DFT results

formula; symmetry; case; functional; lowest optical phonon at the zone centre (negative if imaginary) [cm⁻¹]
CuRh3WTa; R3m; -; MACE-MPA-0 (machine-learned potential); -91.23
HgCd3Se4; P3m1; -; r2SCAN; 21.11
CuCo; P6_3/mmc; -; MACE-MPA-0 (machine-learned potential); 83.72
CuAu-ordered GaInP2; P-4m2; uniaxial strain ∥ [110]: +1.5%; GFN1-xTB (tight binding); 69.98
In3GaScN5; R3m; -; PET-OMat-S (machine-learned potential); 55.93
6H-cadmium iodide; P-3m1; (0001)-plane biaxial strain: +1.5%; PBE+D3(BJ); 13.38
Pb2BiTaO6; I4/m; -; LDA; -132.4
MoWSe4; P-6m2; (0001)-plane biaxial strain: -1.5%; GFN1-xTB (tight binding); 22.23
Al2GaAuSb4; Cm; -; PET-MAD-S 1.6 (machine-learned potential); 40.39
AlBNAs; R3m; (0001)-plane biaxial strain: -2.25%; RPBE; 157.0
Ga2InAlO6; P-3m1; -; SevenNet-0+D3(BJ) (machine-learned potential); 93.51
boron phosphide; -; nanosheet; PET-OMAD-S+D3(BJ) (machine-learned potential); 323.2